methylated amorphous SiO2 (a model of SiOCH), with 2.8 Si-CH3 and 1.4 OH per nm², reaction O-H* + Hf(MeCp)2Me(OMe) → O-Hf(MeCp)2Me* + MeOH (Hf(MeCp)2Me(OMe) = methoxo(methyl)bis(methylcyclopentadienyl)hafnium), 1.45 nm² cell
functional: ωB97M-V//r2SCAN+rVV10
remark: r2SCAN+rVV10 missed its lab check on barriers; one patch of a glass that a learned potential made; the slab may have a lower form
ΔE‡ (from the adsorbed state): 0.54 eV
E<sub>TS</sub> − E(separated reactants): -0.62 eV